| Crystal | Space group | Case | Functional | Remark | Result |
|---|---|---|---|---|---|
| Cd2Pb2Se5Zn | R3m, No. 160 | lattice parameters set to Cd2Hg2ZnSe5 values | r2SCAN | - | lowest zone-centre optic mode frequency (negative when imaginary) -41.56 1/cm |
| IrLiSe2 | R-3m, No. 166 | ε_biax = -3% in the (11-20) plane | PBEsol | - | strain energy per atom 11.91 meV atom⁻¹; average in-plane normal stress (+ tensile, − compressive) -3.656 GPa |
| Al4GeSnO10 | Amm2 | - | PBEsol | - | static dielectric constant ε_0 12.8 |
| Ge2PdY | R-3m, No. 166 | - | WC | - | formation enthalpy -0.78 eV per atom |
| NbVP | P-62m | - | LDA | doubtful: it includes the strain energy of another functional's geometry | formation enthalpy -0.98 eV per atom |
| Ta2TiW4 | R-3m, No. 166 | - | EAM (force field) | without LO-TO splitting | highest Γ-point phonon frequency 263 1/cm |
| AuZnZr2 | P4mm, No. 99 | - | HSE06 | - | computed energy band gap 0.00 eV |
| Au3BiSe4 | I-42m | - | r2SCAN | - | volume per atom 27.7 Å3/atom |
| AlCoMoRh5 | Pmmm, No. 47 | - | PBEsol | - | formation enthalpy -0.36 eV per atom |
| NbAuLi | Cmme | at 9 GPa | r2SCAN | - | lowest zone-centre optic mode frequency (negative when imaginary) 50.56 1/cm |
| Hf2S4Se2Ti | Cm, No. 8 | - | LDA | doubtful: the gap is so narrow that the bands may be inverted | average electron effective mass 0.59 m_e |
| RaSSrTe | R3m, No. 160 | uniaxial strain ∥ [0001]: +2% | r2SCAN | - | strain energy per atom 2.072 meV atom⁻¹; applied uniaxial stress (σ > 0 for tension) 0.924 GPa |
| HfO8P2Sr | C2/m, No. 12 | - | HSE06+BSE | - | binding energy of the first direct exciton 1.200 eV; lowest dipole-allowed exciton energy 5.590 eV; n at 589 nm including e–h interaction 1.780 |
| cubic Br6Cs2Hf | - | - | HSE06 | - | computed energy band gap 4.51 eV |
| CsHO | Cmc2_1, No. 36 | - | r2SCAN | - | ρ 4.473 g/cc; ⟨d_NN⟩ 1.642 Å; lattice parameter along the a axis 4.333 Å; lattice constant b 11.42 Å; cell parameter along the c axis 4.498 Å; average nearest-neighbor distance at the 11-coordinate Cs site 3.140 Å |
| ordered SnS0.2Se0.6Te0.2 | I4mm, No. 107 | - | HSE06 | - | formation enthalpy -0.34 eV per atom |